## Nb3SiC3 (#194)
PBEsol results
magnetic moment: 0.0 μB/atom

## Co15Al13 (R-3)
r2SCAN results
remark: the magnetic order is undecided
magnetic moment: 0.0 μB/atom

## Nb2NaCO2 (#194)
r2SCAN results
magnetic moment: 0.0 μB/atom

## CaPd3P (Aea2)
r2SCAN results
magnetic moment: 0.0 μB/atom

## Os9Sc27C34 (#8)
r²SCAN+rVV10 results
magnetic moment: 0.0 μB/atom

## CdZnGeSiAs4 (I-4)
r2SCAN results
magnetic moment: 0.0 μB/atom

## BiGeSe3 (#148)
HSE06+D3 results
magnetic moment: 0.0 μB/atom

## FeW2V2B4 (#12)
r2SCAN results
remark: the magnetic order is undecided
magnetic moment: 0.0 μB/atom

## Ru2MoW (#25)
SCAN results
magnetic moment: 0.0 μB/atom

## LiSbS2 (#166)
r2SCAN results
magnetic moment: 0.0 μB/atom

## Hf4CN2 (#12)
r2SCAN results
magnetic moment: 0.0 μB/atom

## ScSbTe3 (#62)
HSE06+D3 results
magnetic moment: 0.0 μB/atom